Within r2SCAN+rVV10, rutile TiO2 ((101) film clamped to the lattice of WO2, space group P1) (remark: not checked against measurements) is found to have a strain energy relative to the stress-free cell of 135.2 meV per formula unit, a mean in-plane stress (positive if tensile) of 11.6 GPa, a strain imposed on the film's plane through the basal lattice constant (positive if tensile) of 6.62 % and a strain imposed on the film's plane through lattice constant c (positive if tensile) of -6.06 %.

Within PBEsol ΔSCF on HSE06 geometries, an added O atom (bonded to 1 H at 0.96 Å and 1 C at 1.40 Å with an angle of 110°; 0.5 Å into the amorphous SiO2 from the interface at the Si face (0001) of 4H-SiC) at a C dangling bond (backed by three C, a C on a Si site of the top layer) with added OH (charge 0; 0.2 Å into the amorphous SiO2 from the interface at the Si face (0001) of 4H-SiC) in a stack of 4H-SiC with SiO2 films on its polar faces (model 4) (remark: atoms' shifts narrowly missed their lab check; one small model of the interface) is found to have a core-level O 1s binding-energy shift (relative to the mean line inside the amorphous SiO2 without the defect) of -0.42 eV, an initial-state part of the O 1s shift (relative to the mean line inside the amorphous SiO2 without the defect) of 0.03 eV and a final-state (screening) part of the O 1s shift (relative to the mean line inside the amorphous SiO2 without the defect) of -0.45 eV.

A hydrogen interstitial defect complexed with a substitutional titanium impurity at the silicon site (H_i–Ti_Si) in beta-Si3N4 (P63/m) (charge 0, Cs symmetry, atom: the defect's H, with 1 N and 1 Ti as neighbours) was studied in DFT-r2SCAN, where its bond angle N-H-Ti equals 71 degrees.

P42/nmc-phase HfO2 whose cation sites are 12.5% Fe and whose O sites are 3.12% vacant, the vacancies compensating the dopant (zero pressure, one Hf28Fe4O62 SQS) was studied in r2SCAN+rVV10 (remark: the tetragonal cell is distorted, and is tetragonal only on average), where its volume per cation site equals 32.64 Å³ and its net spin moment of the cell (from a start with parallel spins) equals 20 μB.

Within DFT-r2SCAN, an O atom (bonded to 3 In and 1 Ga; 3.93 Å from the defect) at an O vacancy holding one H (charge -1; as H on metal; the missing O was bonded to 1 In and 2 Ga; nearest metals Ga at 1.9 Å, Ga at 2.0 Å, In at 2.2 Å, In at 3.1 Å and Ga at 3.2 Å) in amorphous In-Ga mixed oxide with a molar In-to-Ga ratio of 1:1 (remark: such values missed their lab check; a learned potential made the glass; it may ionize in a larger cell; metals trap two of the electrons, and in HSE06 such forms are almost never as stable as charge +1) is found to have a quadrupole coupling C_Q of ¹⁷O of -2.59 MHz and a field-gradient asymmetry η of 0.21.

the reaction 1/5 Mo3Si(s) + MoCl4(g) → 8/5 MoCl2(s) + 1/5 SiCl4(g) was studied in RPBE//rev-vdW-DF2 (remark: this method missed its lab check, putting depositions too far uphill), where its electronic reaction energy equals -1.04 eV, its reaction free energy with each gas at 1 bar (200 °C) equals -0.03 eV, its reaction free energy with each gas at 1 bar (300 °C) equals 0.17 eV and its reaction free energy with each gas at 1 bar (400 °C) equals 0.37 eV.

substitutional Pt at a top-layer Si site of Co/Si-terminated CoSi(100) was studied in RPBE on rescaled rev-vdW-DF2 geometries (remark: the same calculation in rev-vdW-DF2 missed its lab check on pure metals; the clean slab may be magnetic), where its substitution energy (Pt taken from solid Pt, Si returned to solid Si) equals 1.21 eV.

the aqueous equilibrium [In(H2O)6]³⁺ + CH4N2S ⇌ [In(CH4N2S)(H2O)5]³⁺ + H2O (ligand, in any protonation state: thiourea) was studied in ωB97M-V/SMD//B3LYP-D4 with 12 explicit outer waters (remark: this method missed its lab check; the method's mean absolute error on like measurements is 1.8 log units; a structure keeps a stray imaginary mode), where its log10 of the binding constant at 25 °C equals 1.2 and its standard Gibbs energy of reaction at 25 °C equals -7.0 kJ/mol.